trigonal ordered In0.5Al0.5F3 (space group P-31c)
functional: r2SCAN meta-GGA
bulk over shear modulus: 1.15
longitudinal sound speed: 4.79 km/s
transverse sound speed: 3.04 km/s
mean sound speed: 3.34 km/s
Debye temperature: 435 K
minimum lattice thermal conductivity: 1.2 W/(m K)

orthorhombic La5Y3 (space group Pmmm)
functional: r2SCAN meta-GGA
remark: metallic, and in good metals electrons carry most of the heat
bulk over shear modulus: 1.52
longitudinal sound speed: 3.07 km/s
transverse sound speed: 1.82 km/s
mean sound speed: 2.01 km/s
Debye temperature: 181 K
minimum lattice thermal conductivity: 0.34 W/(m K)